DFT results

[LAK] InBP₂ (R3m, no. 160): formation energy from the elements = 0.07 eV atom⁻¹
[PET-MAD-S 1.6 (machine-learned potential)] Ca₂AsF (R3̄m, no. 166): formation energy from the elements = -2.21 eV atom⁻¹
[PBE] Pd₆GeSi₅ (P4mm, no. 99) (remark: doubtful: it includes the strain energy of another functional's geometry): formation energy from the elements = -0.45 eV atom⁻¹
[LAK] α-cristobalite GeO₂ (P4₁2₁2, no. 92) (remark: doubtful: it includes the strain energy of another functional's geometry): formation energy from the elements = -1.78 eV atom⁻¹ [observed: GeO2 (phase not stated): formation enthalpy -538 kJ/mol (298 K)]